{"compound": "gas-phase dissociation MoCpMe(CO)⁺ → MoMe(CO) + Cp⁺", "method": "ωB97M-V//ωB97X-D3(BJ)", "remark": "not checked against measurements", "dissociation energy at 0 K [eV]": 6.00}
{"compound": "bond cleavage in isolated SiH(NSi2H6)⁻ giving SiH + NSi2H6⁻", "method": "ωB97M-V//ωB97X-D3(BJ)", "remark": "not checked against measurements", "dissociation energy at 0 K [eV]": 2.42}
{"compound": "gas-phase unimolecular decomposition of the YCl3(OH2) cation to the YCl3 cation and neutral H2O", "method": "ωB97M-V//ωB97X-D3(BJ)", "remark": "not checked against measurements", "dissociation energy at 0 K [eV]": 1.76}
{"compound": "the gas-phase dissociation SnCl2(NEt2)⁺ (in loosely held pieces) → SnCl2⁺ + NEt2", "method": "ωB97M-V//ωB97X-D3(BJ)", "remark": "not checked against measurements", "dissociation energy at 0 K [eV]": 4.99}
{"compound": "gas-phase dissociation BMe2(AsH3)⁺ → BMe(AsH3) + CH3⁺", "method": "ωB97M-V//ωB97X-D3(BJ)", "remark": "not checked against measurements; a ground state's spin is unsure", "dissociation energy at 0 K [eV]": 8.01}
{"compound": "gas-phase unimolecular decomposition of the MoCl2I cation to MoCl2 + I⁺", "method": "ωB97M-V//ωB97X-D3(BJ)", "remark": "not checked against measurements; includes a large, rough spin-orbit shift", "dissociation energy at 0 K [eV]": 3.98}
{"compound": "gas-phase unimolecular decomposition of the CH2FCF3 cation to CH2FCF2 + F⁺", "system": "parent molecule: 1,1,1,2-tetrafluoroethane", "method": "ωB97M-V//ωB97X-D3(BJ)", "remark": "not checked against measurements", "dissociation energy at 0 K [eV]": 10.90}
{"compound": "the gas-phase dissociation AlH(nBu)⁺ → Al(nBu) + H⁺", "method": "ωB97M-V//ωB97X-D3(BJ)", "remark": "not checked against measurements", "dissociation energy at 0 K [eV]": 9.57}
{"compound": "the gas-phase dissociation GaMe2(SMe)⁻ → GaMe2 + SMe⁻", "method": "ωB97M-V//ωB97X-D3(BJ)", "remark": "not checked against measurements", "dissociation energy at 0 K [eV]": 1.87}
{"compound": "the gas-phase dissociation Si(NMe2)(OMe)3⁺ → Si(NMe2)(OMe)2⁺ + OCH3", "method": "ωB97M-V//ωB97X-D3(BJ)", "remark": "not checked against measurements", "dissociation energy at 0 K [eV]": 3.11}
{"compound": "the gas-phase dissociation GaMeF2⁻ → GaF2 + CH3⁻", "method": "ωB97M-V//ωB97X-D3(BJ)", "remark": "not checked against measurements", "dissociation energy at 0 K [eV]": 4.09}
{"compound": "SiH2Br⁻ + Cl dissociation channel of isolated SiH2ClBr⁻", "method": "ωB97M-V//ωB97X-D3(BJ)", "remark": "not checked against measurements", "dissociation energy at 0 K [eV]": 3.12}
{"compound": "InHCl⁻ + Cl dissociation channel of isolated InHCl2⁻", "method": "ωB97M-V//ωB97X-D3(BJ)", "remark": "not checked against measurements", "dissociation energy at 0 K [eV]": 3.46}
{"compound": "the gas-phase dissociation SiH2Cl2⁺ → SiH2Cl⁺ + Cl", "method": "ωB97M-V//ωB97X-D3(BJ)", "remark": "not checked against measurements", "dissociation energy at 0 K [eV]": 1.30}
{"compound": "the gas-phase dissociation InMe(OiPr)⁺ → InMe⁺ + OiPr", "method": "ωB97M-V//ωB97X-D3(BJ)", "remark": "not checked against measurements", "dissociation energy at 0 K [eV]": 2.95}
{"compound": "gas-phase dissociation MoCl2(PMe3)2⁺ → MoCl(PMe3)2⁺ + Cl", "method": "ωB97M-V//ωB97X-D3(BJ)", "remark": "not checked against measurements; a ground state's spin is unsure", "dissociation energy at 0 K [eV]": 3.82}